DFT results

- ScPt6Cu (No. 123): r2SCAN meta-GGA optical dielectric constant (real part, 633 nm) 0.47, imaginary permittivity ε″ at 633 nm 22
- Y4Se3S2 (No. 12): r2SCAN+rVV10 optical dielectric constant (real part, 633 nm) 0.88, imaginary permittivity ε″ at 633 nm 1.0
- Ca2YMgO (No. 123): r2SCAN meta-GGA optical dielectric constant (real part, 633 nm) 0.70, imaginary permittivity ε″ at 633 nm 13
- Y3Rh2PdSn3 (P-62m): r2SCAN meta-GGA optical dielectric constant (real part, 633 nm) 4.0, imaginary permittivity ε″ at 633 nm 20
- Y3Mg3Ag2 (No. 189): r2SCAN meta-GGA optical dielectric constant (real part, 633 nm) -7.1, imaginary permittivity ε″ at 633 nm 15
- MgNi6P4 (No. 187): r2SCAN meta-GGA optical dielectric constant (real part, 633 nm) -0.67, imaginary permittivity ε″ at 633 nm 13
- GdB12 (gadolinium dodecaboride) (No. 225): r2SCAN meta-GGA optical dielectric constant (real part, 633 nm) 8.1, imaginary permittivity ε″ at 633 nm 6.3
- Ba2Pd2Ag (No. 15): r2SCAN meta-GGA optical dielectric constant (real part, 633 nm) 2.0, imaginary permittivity ε″ at 633 nm 13
- Pd12GaSn3 (No. 123): r2SCAN meta-GGA optical dielectric constant (real part, 633 nm) -9.3, imaginary permittivity ε″ at 633 nm 34
- Ca5Zn4Ge (No. 123): r2SCAN meta-GGA optical dielectric constant (real part, 633 nm) -5.5, imaginary permittivity ε″ at 633 nm 9.7
- Sr3Ag2Ga9 (No. 71): r2SCAN meta-GGA optical dielectric constant (real part, 633 nm) -4.2, imaginary permittivity ε″ at 633 nm 29
- Zr6CoSn2 (P-62m): r2SCAN meta-GGA optical dielectric constant (real part, 633 nm) 0.32, imaginary permittivity ε″ at 633 nm 18